Calculations on an O atom (bonded to 1 In and 2 Ga; 3.51 Å from the defect) at interstitial H (charge -1; as a hydroxyl; nearest metals Ga at 2.6 Å, Zn at 2.6 Å, Zn at 2.8 Å, In at 2.9 Å and In at 3.1 Å) in non-crystalline InGaZnO4 with HSE06 on r2SCAN geometries (remark: such values missed their lab check; a learned potential made the glass; metals trap two of the electrons, and in HSE06 such forms are almost never as stable as charge +1) yield a quadrupole coupling C_Q of ¹⁷O of 4.76 MHz.